According to DFT (LDA), LaAlTe$_2$ (Pm, #6) (-3.6% axial strain in the [001] direction) has a lowest q = 0 optical phonon frequency ν$_{opt}$ (minus sign if imaginary) of 77.94 cm⁻¹. At the hybrid DFT (HSE06) level, ScIn$_3$GaN$_5$ (R3m, #160) shows a lowest q = 0 optical phonon frequency ν$_{opt}$ (minus sign if imaginary) of 57.02 cm⁻¹. According to DFT (LDA), tetragonal SrPdCuGe2 (I-4m2) has a lowest q = 0 optical phonon frequency ν$_{opt}$ (minus sign if imaginary) of 43.52 cm⁻¹. According to rev-vdW-DF2, 3R-MoSSe (R3m, #160) has a lowest q = 0 optical phonon frequency ν$_{opt}$ (minus sign if imaginary) of 204.1 cm⁻¹. At the HSE06+D3(BJ) level, P (P2/m, #10) (+1% axial strain in the [010] direction) shows a lowest q = 0 optical phonon frequency ν$_{opt}$ (minus sign if imaginary) of 144.5 cm⁻¹. According to rev-vdW-DF2, MgAl$_2$Se$_4$ (R-3m, #166) has a lowest q = 0 optical phonon frequency ν$_{opt}$ (minus sign if imaginary) of 39.81 cm⁻¹. At the DFT-PBEsol level, ZrTe (I41md) shows a lowest q = 0 optical phonon frequency ν$_{opt}$ (minus sign if imaginary) of 108.4 cm⁻¹. At the PET-OMat-S+D3(BJ) (machine-learned potential) level, SrCdAsI (R-3m, #166) ((0001) biaxial strain, ε = +1%) shows a lowest q = 0 optical phonon frequency ν$_{opt}$ (minus sign if imaginary) of 27.60 cm⁻¹. At the DFT-PBEsol level, Y$_4$GeO$_8$ (C2/m, #12) shows a lowest q = 0 optical phonon frequency ν$_{opt}$ (minus sign if imaginary) of -189.6 cm⁻¹, a one-third of the trace of the high-frequency dielectric tensor of 4.153 and a n$_{avg}$ (long-wavelength limit, mean over directions) of 2.038. In experiments on Y4GeO8 (phase not stated), the refractive index is 1.887. At the DFT (r2SCAN) level, YPd$_2$Al$_3$ (P6/mmm, #191) ((10-10) biaxial strain, ε = +3%) shows a lowest q = 0 optical phonon frequency ν$_{opt}$ (minus sign if imaginary) of 112.2 cm⁻¹. According to DFT-PBEsol, Hf$_4$ZnGaC$_2$ (P-6m2, #187) has a lowest q = 0 optical phonon frequency ν$_{opt}$ (minus sign if imaginary) of 44.86 cm⁻¹, a ρ$_{ab}$ (phonon-limited, 300 K) of 28.67 micro-ohm cm, a phonon-limited electrical resistivity ρ$_c$ at 300 K of 196.0 micro-ohm cm, an EPC constant λ of 0.707 and an electronic mean free path at T = 300 K of 4.762 nm. At the DFT-PBEsol level, hcp Hf (P63/mmc) (+1% biaxial strain in the (10-10) plane, other dimensions held) shows a lowest q = 0 optical phonon frequency ν$_{opt}$ (minus sign if imaginary) of 78.04 cm⁻¹, an EPC constant λ of 0.414 and an electronic mean free path at T = 300 K of 4.892 nm. When unstrained Hf (P63/mmc) is measured, the electron–phonon coupling constant is 0.34 (empirical, from tunnelling, Tc and specific heat). According to MACE-MPA-0 (machine-learned potential), CrB-type YSi (Cmcm) (+3% biaxial strain in the (100) plane, other dimensions held) has a lowest q = 0 optical phonon frequency ν$_{opt}$ (minus sign if imaginary) of 123.4 cm⁻¹. According to r2SCAN+D3(BJ)-ATM, Sr$_2$ZrTiO$_6$ (C2/m, #12) has a lowest q = 0 optical phonon frequency ν$_{opt}$ (minus sign if imaginary) of 60.04 cm⁻¹, a one-third of the trace of the high-frequency dielectric tensor of 4.835 and a n$_{avg}$ (long-wavelength limit, mean over directions) of 2.199. According to DFT (r2SCAN), Sr$_2$LaNbO$_6$ (R-3, #148) has a lowest q = 0 optical phonon frequency ν$_{opt}$ (minus sign if imaginary) of 63.80 cm⁻¹, a one-third of the trace of the high-frequency dielectric tensor of 4.280, a n$_{avg}$ (long-wavelength limit, mean over directions) of 2.069 and an optical anisotropy Δn (n$_e$ − n$_o$) of -0.018. According to PET-OMat-S (machine-learned potential), VFe$_4$AlPb$_2$ (R-3m, #166) has a lowest q = 0 optical phonon frequency ν$_{opt}$ (minus sign if imaginary) of 66.69 cm⁻¹. At the SevenNet-0 (machine-learned potential) level, Bi$_2$S$_3$ (R-3c, #167) (+0.8% axial strain in the [0001] direction) shows a lowest q = 0 optical phonon frequency ν$_{opt}$ (minus sign if imaginary) of 20.03 cm⁻¹. At the r2SCAN+D3(BJ)-ATM level, wurtzite MgTe (P63mc) shows a lowest q = 0 optical phonon frequency ν$_{opt}$ (minus sign if imaginary) of 40.51 cm⁻¹, a one-third of the trace of the high-frequency dielectric tensor of 4.960, a n$_{avg}$ (long-wavelength limit, mean over directions) of 2.227 and an optical anisotropy Δn (n$_e$ − n$_o$) of 0.022. At the DFT-PBEsol level, orthorhombic CsPbBr$_3$ (under uniaxial strain of +1.6% in the [001] direction, other dimensions fixed) shows a lowest q = 0 optical phonon frequency ν$_{opt}$ (minus sign if imaginary) of 17.66 cm⁻¹, a one-third of the trace of the high-frequency dielectric tensor of 4.026 and a n$_{avg}$ (long-wavelength limit, mean over directions) of 2.007. At the DFT (r2SCAN) level, In2Te5 (I4/m) shows a lowest q = 0 optical phonon frequency ν$_{opt}$ (minus sign if imaginary) of 45.86 cm⁻¹. At the MACE-MPA-0 (machine-learned potential) level, ZrAg2Au (I4/mmm) shows a lowest q = 0 optical phonon frequency ν$_{opt}$ (minus sign if imaginary) of 95.70 cm⁻¹. According to DFT (LDA), VNb (Fd-3m, #227) has a lowest q = 0 optical phonon frequency ν$_{opt}$ (minus sign if imaginary) of 193.9 cm⁻¹. According to HISS, ZnCrF$_6$ (R-3, #148) has a lowest q = 0 optical phonon frequency ν$_{opt}$ (minus sign if imaginary) of 88.71 cm⁻¹. At the DFT-PBEsol level, MgAuPd$_2$ (P4/mmm, #123) shows a lowest q = 0 optical phonon frequency ν$_{opt}$ (minus sign if imaginary) of 111.4 cm⁻¹. According to PET-OMat-S (machine-learned potential), Ta$_3$Mn$_3$Ir$_3$Al$_2$Tl (Imm2, #44) ((001) biaxial strain, ε = -2.25%) has a lowest q = 0 optical phonon frequency ν$_{opt}$ (minus sign if imaginary) of 98.49 cm⁻¹. According to DFT (r2SCAN), ordered In$_{0.5}$Al$_{0.5}$P (P-4m2, #115) ((001) biaxial strain, ε = +1%) has a lowest q = 0 optical phonon frequency ν$_{opt}$ (minus sign if imaginary) of 109.3 cm⁻¹, an average κ$_L$ at 300 K of 37.87 W/m-K, a lattice thermal conductivity perpendicular to the c axis at 300 K of 42.75 W/m-K, a lattice thermal conductivity κ$_L$ along c at 300 K of 28.11 W/m-K and an isotropic average of the lattice thermal conductivity tensor at 300 K in the absence of isotopic disorder of 37.97 W/m-K. According to SevenNet-l3i5 (machine-learned potential), Ir2Ni4In2BC (I4/mmm) has a lowest q = 0 optical phonon frequency ν$_{opt}$ (minus sign if imaginary) of -27.02 cm⁻¹. According to DFT (r2SCAN), brookite TiO2 (Pbca) has a lowest q = 0 optical phonon frequency ν$_{opt}$ (minus sign if imaginary) of 123.9 cm⁻¹, a one-third of the trace of the high-frequency dielectric tensor of 6.362 and a n$_{avg}$ (long-wavelength limit, mean over directions) of 2.522. When it is measured, the refractive index is 2.7 (brookite). When TiO2 (rutile, P42/mnm) is measured, the electronic permittivity is 7. At the PET-OMAD-S+D3(BJ) (machine-learned potential) level, Ba$_3$Mg$_2$As$_4$ (C2/m, #12) (at 6 GPa) shows a lowest q = 0 optical phonon frequency ν$_{opt}$ (minus sign if imaginary) of 74.65 cm⁻¹. According to DFT-PBEsol, AlMo5 (Cmmm) has a lowest q = 0 optical phonon frequency ν$_{opt}$ (minus sign if imaginary) of 151.0 cm⁻¹. According to DFT-PBEsol, Hf2NbC3 (P-3m1) (+1.6% uniaxial strain along [0001]) has a lowest q = 0 optical phonon frequency ν$_{opt}$ (minus sign if imaginary) of 116.9 cm⁻¹. According to PET-OMat-S (machine-learned potential), HgZnSSe (P6$_3$mc, #186) has a lowest q = 0 optical phonon frequency ν$_{opt}$ (minus sign if imaginary) of 24.87 cm⁻¹.